Computed values

cubic Ca4SO3 (Pm-3m) by DFT-LDA → reciprocal of the direction-averaged inverse hole effective mass 0.658 mₑ
CsCl-type LiAg (Pm-3m) by DFT (r2SCAN) (remark: without LO-TO splitting) → ω_max(Γ) 322 cm-1
zinc-blende ZnS by revPBE+D3(BJ) → reciprocal of the direction-averaged inverse hole effective mass 0.377 mₑ; vs lab value: hole mass 0.59 m_e (zincblende, 300 K)
δ-WN (P-6m2) by DFT-LDA → DOS near EF (about ±0.2 eV) 0.490 states/eV per atom, Fermi velocity averaged over the Fermi surface 7.344 10⁵ m/s
tetragonal Al2WTi (P4/mmm), lattice parameters set to TiCuAl2 values by DFT (PBE) (remark: doubtful) → Fermi velocity averaged over the Fermi surface 3.114 10⁵ m/s
β-cristobalite SiO2 (I-42d), +1% biaxial strain in the (001) plane by DFT (PBEsol) → average electron effective mass 0.56 mₑ; vs lab value: SiO2 (amorphous): electron mass 0.5 m_e (film, tunnelling effective mass, thermally grown thin oxide, Fowler-Nordheim tunnelling)
tetragonal WGeV (I4mm) by DFT (PBEsol) → K0 223 GPa
marcasite-type FeSe2 by HSEsol → theoretical min. direct gap 2.051 eV
rock-salt BaS by rSCAN → theoretical min. direct gap 2.630 eV; vs lab value: smallest direct gap 3.94 eV (NaCl structure, 2 K, at X)
beta-AlCo, under biaxial strain of -1.6% in the (001) plane by DFT (r2SCAN) → basal-plane ρλ 22.31 10⁻¹⁶ Ω m², ρ × λ parallel to the c axis 15.02 10⁻¹⁶ Ω m², strain energy Es 7.007 meV/atom, avg. in-plane stress (+ = tension) -5.939 GPa
altaite (PbTe) by DFT (PBEsol) → crystal density 8.319 g cm⁻³, mean NN distance 3.221 angstrom, cell parameter a 6.442 angstrom, mean bond length between the Pb site and its 6 nearest neighbours 3.221 angstrom; vs lab value: density 8.16 g/cm³ (300 K), a = 6.454 Å (300 K)
B4P3N (Cm) by r2SCAN+rVV10 (remark: doubtful: it includes the strain energy of another functional's geometry) → enthalpy of formation -0.34 eV/atom
rhombohedral SnSiO3 (R-3) by DFT (PBEsol) → average electron effective mass 0.85 mₑ
tetragonal Al2InAs2Sb (I-4m2) by PET-OMAD-S+D3(BJ) (machine-learned potential) (remark: doubtful) → average lattice thermal conductivity at room temperature 16.50 W m-1 K-1, κL (⊥ c, 300 K) 18.26 W m-1 K-1, c-axis component of the lattice thermal conductivity tensor at room temperature 12.96 W m-1 K-1, average lattice thermal conductivity of the isotopically pure crystal at room temperature 16.58 W m-1 K-1
antifluorite Na2Te, under biaxial strain of -1.6% in the (001) plane by DFT (PBEsol) → crystal density 3.102 g cm⁻³, mean NN distance 3.114 angstrom, smallest first-neighbour distance of tellurium 3.114 angstrom, longest Te bond length in the first coordination shell 3.114 angstrom, out-of-plane strain normal to (001) 1.265 %; vs lab value: unstrained Na2Te (Fm-3m): density 2.9 g/cm³
trigonal Mg2ZnN2 (P-3m1) by MS2 → average electron effective mass 0.12 mₑ